Calculations on Ca10InNb5O24 in P1, No. 1 with DFT (r2SCAN) yield a shortest Nb–O distance of 1.88 angstrom, a shortest In–O distance of 2.16 angstrom and a shortest Ca–O distance of 2.25 angstrom.